Calculated properties

orthorhombic Zn3SeTe2 (space group Pmm2, orthorhombic), substitutional Bi on the Te site (Bi_Te) (site 2 of 3), 1 out of 8
functional: SCAN+rVV10
remark: doubtful
total magnetic moment per cell: 0.054 μ_B
largest atomic spin magnetic moment: 0.010 μ_B

trigonal magnesium orthosilicate (space group P-3m1, trigonal), substitutional Nb on the Mg site (Nb_Mg) (site 2 of 2), 1 out of 12
functional: r2SCAN+rVV10
total magnetic moment per cell: 3 μ_B
largest atomic spin magnetic moment: 1.441 μ_B

rhombohedral CuInHf2O6 (space group R3, rhombohedral), neutral Cu-site vacancy (V_Cu), supercell size: 70 atoms
functional: rVV10
total magnetic moment per cell: 1 μ_B
largest atomic spin magnetic moment: 0.148 μ_B

cubic perovskite BaOsO3, neutral Ba-site vacancy (V_Ba), supercell size: 35 atoms
functional: HSE06
remark: doubtful
total magnetic moment per cell: 16 μ_B

tetragonal BaTiN2 (space group P4/nmm, tetragonal), neutral H interstitial (H_i), supercell size: 32 atoms
functional: r2SCAN+D3(BJ)
remark: doubtful
total magnetic moment per cell: 0.185 μ_B
largest atomic spin magnetic moment: 0.023 μ_B

Bi2Te3, neutral Bi vacancy (5-fold site) in a sheet, 30-atom cell
functional: r2SCAN+D3(BJ)
total magnetic moment per cell: 1 μ_B
largest atomic spin magnetic moment: 0.314 μ_B

MgCu2SiS4 (space group Pmn21), Rh substituting for Cu, 1 in 8
functional: PBEsol
total magnetic moment per cell: 2 μ_B
largest atomic spin magnetic moment: 0.938 μ_B

orthorhombic YAsS (space group Pnma, orthorhombic), substitutional P on the S site (P_S), 1 out of 16
functional: r2SCAN
remark: doubtful
total magnetic moment per cell: 1 μ_B

pyrochlore Y2V2O7, substitutional Li on the vanadium site (Li_V), 1 out of 8
functional: HSE06
total magnetic moment per cell: 4 μ_B
largest atomic spin magnetic moment: 0.881 μ_B

hexagonal Ca3BSbO3 (space group P6_3/mmc, hexagonal), substitutional Ge on the B site (Ge_B), 1 out of 6
functional: r2SCAN
total magnetic moment per cell: 1 μ_B
largest atomic spin magnetic moment: 0.104 μ_B

cubic silver tetracyanoborate (space group P-43m, cubic), substitutional Ga on the N site (Ga_N), 1 out of 16
functional: r2SCAN+D3(BJ)
total magnetic moment per cell: 2 μ_B
largest atomic spin magnetic moment: 0.808 μ_B

L12 CrPt3 (space group Pm-3m, cubic), substitutional Al on the Pt site (Al_Pt), 1 out of 24
functional: HSE06
remark: doubtful
total magnetic moment per cell: 25.79 μ_B